At the r2SCAN level, Ca$_4$InSb in Pmn2$_1$ shows a heat of formation of -0.76 eV per atom.

At the HSE06 level, Cs$_2$LiBiBr$_6$ in Fm$\bar{3}$m shows a calculated direct gap E$_g$^dir of 4.12 eV.

According to r2SCAN, Hg$_2$(CN$_2$)Cl$_2$ in P2$_1$/c has an ε$_∞$ (r2SCAN) of 4.17.

At the r2SCAN level, Na$_2$Li$_2$HfTe$_4$ in C2/m shows a ν of the most intense IR absorption of 318 1/cm, an IR intensity of the strongest mode of 472 km/mol per formula unit, a summed intensity of all IR-active modes per unit volume of 9.53 km/mol per Å³, an IR intensity ratio I$_{max}$/ΣI of 20 % and a highest Γ-point phonon frequency without LO–TO splitting of 373 1/cm.